Computed values

At the r²SCAN+rVV10 level, molybdenum disulfide (MoS2) (space group No. 194) (2H, (0001)[1-100] shear, all other stress components relaxed) shows a gap between the layers (at 5.2% shear strain) of 3.159 Å, a gap between the layers (at 5.7% shear strain) of 3.163 Å, a gap between the layers (at 6.1% shear strain) of 3.174 Å and a gap between the layers (at 7% shear strain) of 3.195 Å.
At the r²SCAN+rVV10 level, phosphorus (P) (space group No. 64) (orthorhombic black phosphorus, a < c < b setting, relaxed uniaxial [010] tension) shows a gap between the layers (at 0% tensile strain) of 3.223 Å, a gap between the layers (at 1% tensile strain) of 3.276 Å, a gap between the layers (at 2.5% tensile strain) of 3.355 Å and a gap between the layers (at 5% tensile strain) of 3.489 Å.